Simulation summary

| compound | symmetry | system | functional | remark | formation energy [eV] |
|---|---|---|---|---|---|
| YHBrI | - | neutral vacant Y site in a sheet, 36-atom supercell, elemental reference states | vdW-DF2 | doubtful: it includes the strain energy of another functional's geometry | 9.56 |
| Y$_{6}$GaTe$_{5}$ | C2/m | neutral vacant Y site (site 2 of 2), 36-atom supercell, elemental reference states | PET-OMAD-S (machine-learned potential) | - | 2.11 |
| TaNb3VN5 | P3m1 | neutral N vacancy (site 4 of 5), 40-atom cell, from the pure elements | DFT (PBEsol) | - | 4.74 |
| Y2Pd2Ga | P4/mbm | neutral Pd-on-Ga antisite, 30-atom cell, from the pure elements | r2SCAN meta-GGA | - | -0.06 |
| Cs$_{2}$NaBiCl$_{6}$ | Fm-3m | neutral vacant Cl site, 30-atom supercell, elemental reference states | DFT (PBEsol) | - | 2.96 |
| FeNi$_{7}$ | P4/mmm | neutral vacant Fe site, supercell of 32 atoms, under iron-rich conditions | DFT (PBEsol) | - | 2.00 |
| TaW3Mo3N7 | Cm | neutral Mo vacancy (site 3 of 3), 42-atom cell, from the pure elements | DFT (PBEsol) | - | -1.03 |
| inverse spinel LiAl$_{5}$O$_{8}$ | - | neutral O self-interstitial, 56-atom supercell, elemental reference states | DFT-LDA | doubtful: it includes the strain energy of another functional's geometry | 2.15 |